Simulation summary

- LiTa3O8 (P21/c): r2SCAN meta-GGA calculated band-gap energy 4.17 eV